the reaction Rh(acac)(cod)* → Rh(cyclo[CCH2CH2CHCHCH2CH2CH])(acac)* + H* on Rh(211) precovered with 7.9 O per nm² (1.78 nm² cell, acac: acetylacetonate, cod: 1,5-cyclooctadiene) was studied in r²SCAN+rVV10//rev-vdW-DF2 (remark: the same calculation in rev-vdW-DF2 missed its lab check on clean surfaces' barriers; the surface itself rearranges; the slab's lower magnetic state isn't used), where its energy barrier for the surface reaction from the adsorbed initial state equals 0.97 eV. Within rev-vdW-DF2, the reaction CH2C(O)CHC(CH)O* → CHC(O)CHC(CH)O* + H* on Ir(100) (remark: this method missed its lab check) is found to have an energy barrier for the surface reaction from the adsorbed initial state of 0.56 eV.